1. cubic BAs (space group F$\bar{4}$3m, no. 216), point defect $\mathrm{P_{B}}$, net charge +1, 1 unpaired e⁻, 1E20 defects/cc, free-carrier scattering omitted: r²SCAN + T-matrix and Boltzmann transport (remark: this method missed its lab check on dopants that give free carriers; leaves out scattering by the defect's spin or reorientation; rough, as its electronic state depends on the k-points) k$_{L}$ (T = 300 K, boundary scattering length 20 nm) 17.8 W/(m·K), k$_{L}$ (T = 300 K, boundary scattering length 100 nm) 43.4 W/(m·K), k$_{L}$ (T = 300 K, boundary scattering length 1000 nm) 73.5 W/(m·K)
2. m-HfO$_{2}$, point defect $\mathrm{In_{Hf}}$, q = -1, defect density 1×10²⁰ cm⁻³, without phonon-carrier scattering, orientational average: PBEsol (partly with r²SCAN force constants) + T-matrix and Boltzmann transport (remark: the same calculation in r2SCAN missed its lab check on dopants that give free carriers; the defect's scattering is probably a little low; the host's anharmonic force constants fit less well than usual) k$_{L}$ (T = 300 K, boundary scattering length 20 nm) 5.16 W/(m·K), k$_{L}$ (T = 300 K, boundary scattering length 100 nm) 8.05 W/(m·K), k$_{L}$ (T = 300 K, boundary scattering length 1000 nm) 11.1 W/(m·K)
3. beta-Si3N4 (space group P63/m), P on Si's site, charge -1, P relaxed off the site, like an interstitial beside a vacancy, no free-carrier scattering, 1e20 defects/cm³, averaged over directions: HSE06 (partly with r²SCAN force constants) + T-matrix and Boltzmann transport (remark: the same calculation in r2SCAN missed its lab check on dopants that give free carriers; this method makes the pure crystal's conductivity far too high) lattice thermal conductivity κ$_{L}$ at 300 K in the mass-only approximation for defect scattering 203 W/(m·K)
4. ZnInGaO4 (space group R3m), Ta on Ga's site, ordered model, charge +2, no free-carrier scattering, 1e20 defects/cm³, averaged over directions: r²SCAN + T-matrix and Boltzmann transport (remark: this method missed its lab check on dopants that give free carriers; the defect's scattering is probably a little low; the real, disordered material conducts heat much less well) k$_{L}$ (T = 300 K, boundary scattering length 20 nm) 4.88 W/(m·K), k$_{L}$ (T = 300 K, boundary scattering length 100 nm) 8.23 W/(m·K), k$_{L}$ (T = 300 K, boundary scattering length 1000 nm) 13.7 W/(m·K)
5. alpha-Ga$_{2}$O$_{3}$ (space group R$\bar{3}$c, no. 167), point defect $\mathrm{Fe_{Ga}}$, 1×10^20 uncharged defects per cm³, each with 5 unpaired electrons, mean over directions: PBEsol (partly with r²SCAN force constants) + T-matrix and Boltzmann transport (remark: the same calculation in r2SCAN missed its lab check; leaves out scattering by the defect's spin or reorientation) lattice thermal conductivity κ$_{L}$ at 300 K in the mass-only approximation for defect scattering 15.2 W/(m·K), κ$_{L}$ (300 K, defect IFC perturbation only) 15.2 W/(m·K)
6. zinc-blende GaP (space group F-43m), C on Ga's site, charge +1, no free-carrier scattering, 1e20 defects/cm³: r²SCAN + T-matrix and Boltzmann transport (remark: this method missed its lab check on dopants that give free carriers; the defect's scattering is probably a little low) κ$_{L}$ (300 K, defect IFC perturbation only) 68.8 W/(m·K)
7. rutile SnO2 (space group P42/mnm), Fe on Sn's site, charge +1, 3 unpaired electrons, no free-carrier scattering, 1e20 defects/cm³, averaged over directions: PBEsol (partly with r²SCAN force constants) + T-matrix and Boltzmann transport (remark: the same calculation in r2SCAN missed its lab check on dopants that give free carriers; the defect's scattering is probably a little low; leaves out scattering by the defect's spin or reorientation; the change in the bonds probably reaches beyond the atoms calculated; sensitive to a small gap between the defect's levels) k$_{L}$ (T = 300 K, boundary scattering length 20 nm) 9.31 W/(m·K), k$_{L}$ (T = 300 K, boundary scattering length 100 nm) 16.3 W/(m·K), k$_{L}$ (T = 300 K, boundary scattering length 1000 nm) 24.6 W/(m·K)
8. 3C-SiC, point defect $\mathrm{Ge_{Si}}$, charge-neutral: PBEsol (partly with r²SCAN force constants) + T-matrix and Boltzmann transport (remark: the same calculation in r2SCAN missed its lab check; may not be converged in the phonon mesh) phonon thermal conductivity at 300 K and a defect density of 1 × 10¹⁷ cm⁻³ 482 W/(m·K), phonon thermal conductivity at 300 K and a defect density of 1 × 10¹⁸ cm⁻³ 471 W/(m·K), lattice heat conductivity for 1 × 10¹⁹ defects per cubic centimeter at 300 K 403 W/(m·K), lattice thermal conductivity (LTC) with 1 × 10^20 defects/cm^3 at T = 300 K 243 W/(m·K), lattice thermal conductivity (LTC) with 1 × 10^21 defects/cm^3 at T = 300 K 107 W/(m·K)
9. wurtzite AlN (space group P63mc), Ge on Al's site, charge -1, no free-carrier scattering, 1e20 defects/cm³: PBEsol (partly with r²SCAN force constants) + T-matrix and Boltzmann transport (remark: the same calculation in r2SCAN missed its lab check on dopants that give free carriers; the defect's scattering is probably a little low) phonon thermal conductivity normal to the c-axis at 300 K 94.9 W/(m·K), c-axis lattice thermal conductivity κ$_{L}$ at 300 K 95.5 W/(m·K)
10. MgO (space group Fm$\bar{3}$m, no. 225), point defect $\mathrm{H_{O}}$, q = +1, defect density 1×10²⁰ cm⁻³, without phonon-carrier scattering: HSE06 (partly with r²SCAN force constants) + T-matrix and Boltzmann transport (remark: the same calculation in r2SCAN missed its lab check on dopants that give free carriers) lattice thermal conductivity κ$_{L}$ at 300 K in the mass-only approximation for defect scattering 54.2 W/(m·K)
11. zinc-blende AlAs (space group F-43m), V on Al's site, neutral, 2 unpaired electrons: r²SCAN + T-matrix and Boltzmann transport (remark: this method missed its lab check; leaves out scattering by the defect's spin or reorientation) phonon thermal conductivity at 300 K and a defect density of 1 × 10¹⁷ cm⁻³ 100 W/(m·K), phonon thermal conductivity at 300 K and a defect density of 1 × 10¹⁸ cm⁻³ 99.4 W/(m·K), lattice heat conductivity for 1 × 10¹⁹ defects per cubic centimeter at 300 K 90.6 W/(m·K), lattice thermal conductivity (LTC) with 1 × 10^20 defects/cm^3 at T = 300 K 56.9 W/(m·K), lattice thermal conductivity (LTC) with 1 × 10^21 defects/cm^3 at T = 300 K 23.5 W/(m·K)
12. cubic InAs (space group F$\bar{4}$3m, no. 216), point defect $\mathrm{C_{As}}$, q = -1, defect density 1×10²⁰ cm⁻³, without phonon-carrier scattering: PBEsol (partly with r²SCAN force constants) + T-matrix and Boltzmann transport (remark: the same calculation in r2SCAN missed its lab check on dopants that give free carriers; the defect's scattering is probably a little low; the host's gap nearly or wholly closes in this functional) κ$_{L}$ (300 K, defect IFC perturbation only) 16.2 W/(m·K)